First-principles data

compound  symmetry  system  method  remark  result
HfO2 with the monoclinic P21/c structure, Sc acceptors on 6.25% of the cation sublattice, O-site vacancies (1.56%) providing charge compensation  -  Hf30Sc2O63 SQS supercell, one configuration, matched to the polar phase's (001) plane at +1% biaxial strain, own lowest-energy orientation  r²SCAN+rVV10  not checked against measurements  pseudocubic lattice parameter, shortest axis 5.069 Å; intermediate-length cell edge in the pseudocubic setting 5.213 Å; maximum pseudocubic lattice parameter 5.276 Å
adsorbed HCOO on Ru(0001) (cyclopentadienyl precoverage 1.9 nm⁻²)  -  1.59 nm² of surface per periodic cell  rev-vdW-DF2  this method missed its lab check on clean surfaces  formation energy relative to H2O(g), CH4(g) and H2(g) 0.44 eV
a-In-Zn-O (cation ratio In:Zn = 2:1)  -  O atom (neighbours In at 2.13 Å (which has 6 O), In at 2.16 Å (4 O), In at 2.20 Å (5 O), In at 2.57 Å (6 O); 2.88 Å from the defect) at an O vacancy holding one H (charge -1; as H on metal; the missing O was bonded to 3 In; nearest metals In at 2.0 Å, In at 2.0 Å, In at 2.2 Å, In at 3.3 Å and In at 3.8 Å)  LAK ΔSCF on r²SCAN geometries  not checked against measurements; a learned potential made the glass; the structure isn't a minimum in HSE06; it may ionize in a larger cell; metals trap two of the electrons, and in HSE06 such forms are almost never as stable as charge +1; includes a lasting rearrangement of the glass; without the cell's charged background, about 0.2 eV higher per unit of positive charge  core-electron binding energy shift ΔCEBE of O 1s from the O mean in the defect-free film 0.00 eV
LaPdSn2 intermetallic  Cmcm, orthorhombic  r2SCAN-optimized geometry with lattice parameters a < c < b  LAK  -  average Fermi velocity 6.74 ×10⁵ m/s
BPSG oxide with atomic ratios B/Si = 3/14 and P/Si = 2/14 (simulation cell Si28B6P4O75)  -  reaction P-O + NH3 → P-NH2 + H-O of one molecule with one P-O bond, local environment of one typical 1.58 Å bond: 4 O around the attacked P, 1 B and 1 P on the leaving O, whose remaining bond makes 140° with that bond  r²SCAN on r²SCAN+rVV10 geometries  barely checked against measurements; the glass is a bond-switching model; other bonds change too; probably about 0.2 eV too low, to judge by coupled cluster on molecules  ETS (vs. free gas + empty glass) 1.91 eV
HfN (hafnium nitride)  Fm-3m, cubic  aluminum interstitial migration  optB86b-vdW on r²SCAN geometries  not checked against measurements  3D migration barrier 2.07 eV; solution energy at the highest saddle point, relative to bulk Al 11.16 eV; relative energy of the true interstitial configuration, referenced to the most stable configuration with the atom on a host site 0.25 eV; interstitial migration energy Em along a path that never takes a substitutional site 1.83 eV
dissociative electron attachment to gas-phase AlHFCl yielding AlFCl⁻ + H  -  -  ωB97M-V//ωB97X-D3(BJ)  not checked against measurements  minimum energy thermochemically required for the reaction at 0 K 1.37 eV
dissociative electron capture by B(GeH3)Cl2 in the gas phase giving BCl2 + GeH3⁻  -  -  CCSD(T)//ωB97X-D3(BJ)  not checked against measurements  minimum energy thermochemically required for the reaction at 0 K 1.87 eV
gaseous ZrCpCl2  -  name: dichloro(cyclopentadienyl)zirconium  ωB97M-V//ωB97X-D3(BJ)  not checked against measurements; a ground state's spin is unsure  adiabatic EA 0.92 eV; VDE of the anion 1.13 eV
Ge  Fd-3m, cubic  indium replacing germanium at the intrinsic stacking fault on the (111) plane, defect charge 0, associated charge carrier included, high-doping limit  r²SCAN (VASP)  -  relaxation volume Ω_rel in the bulk-like region distant from the fault 10.9 Å³
CH2C(C)CCH on Ru/Si-terminated RuSi(110) (CsCl prototype)  -  -  rev-vdW-DF2  -  q_ads (Bader) -2.49 e; adsorption-induced work function shift Δφ for a surface area of 0.97 nm² per adsorbate -0.56 eV; largest harmonic frequency of the adsorbed species 3136 cm-1
alpha-Al2O3  R-3c  interstitial H, net spin 1 μB at charge 0 and 0 μB at charge -1  HISS + one-dimensional multiphonon theory with HSE06 coupling  one charge is never the lowest (negative U); such values missed their lab check badly, and real capture can be far faster  direct MPE electron capture cross section at 300 K (initial charge 0) 1.6e-15 cm²
first intermediate in the aqueous cleavage of the Ge-N bond of Ge(OH)3-NHGe(OH)3 (a cluster model of the oxidised surface of a nitride of Ge) by H2O2 (keeping its O-O bond)  -  3 further explicit waters, etchant at 1 mol/L, associative path; at this point: adduct  ωB97M-V/SMD//B3LYP-D4  -  Ge-N Wiberg bond order (bond to the leaving group) 0.77; central Ge atomic charge (IAO) 1.67 e; q_IAO(leaving N) -1.08 e
O interstitial in a TiN(001)-electroded amorphous HfO2 stack with 5.2 extra O atoms per nm² of area  -  separation of 1.8 Å from the electrode's top atomic plane facing interface 2, areal concentration 8.6×10¹³ cm⁻²  PBEsol  one site in one model; the defect moves or rebonds away from this site; includes a wider rearrangement of the stack; not checked against measurements  E_form (EF = electrode Fermi level, μ referenced to molecular O2) -1.44 eV
α-cristobalite SiO2 (101) with silanol number αOH = 4.9 nm⁻² (single silanols)  -  O atom (in a molecule with no bond to the surface; bonded to S) of intact adsorbed MeSO3H, θ = 0.61 nm⁻²  PBEsol ΔSCF on r²SCAN+rVV10 geometries  not checked against measurements  O 1s BE shift (ref. S-bonded O in MeSO3H gas) -0.63 eV
HfI4 adsorbed on bare Mo(110)  -  coverage 0.89 per nm², intact  rev-vdW-DF2  the same calculation in r2SCAN+rVV10 missed its lab check; partly dissociated, with a bond stretched by over 18%  E_slab+ads − E_slab − E_ads,free -5.23 eV